We ran HSE06 on P in place of Si at the interface of Ti(0001) on 4H-SiC(0001) (3.05×10¹⁴ per cm²) (remark: a lone dopant may differ; an idealized interface; the same calculation in r2SCAN failed its lab check on Si and Ge) and found that its electron Schottky barrier height shift, doped minus undoped is -0.40 eV.

We ran r2SCAN+rVV10 on Ti2Se (100)/BaTiF6 (10-10) and found that its shortest interfacial contact distance is 1.88 Å and its interface dipole is -0.69 eV.

When Nb2AlC on Ge(110) is calculated with r2SCAN with HSE06 band edges (remark: this method failed its lab check), the barrier height ΦBn is 0.40 eV and the barrier height ΦBp is 0.25 eV.

When the AgGaSe2 (110)/Li2CN2 (100) heterojunction is calculated with r2SCAN+rVV10 with HSE06 band edges, the valence band offset of AgGaSe2 with respect to Li2CN2 is 0.73 eV and the conduction band offset of AgGaSe2 with respect to Li2CN2 is -2.80 eV.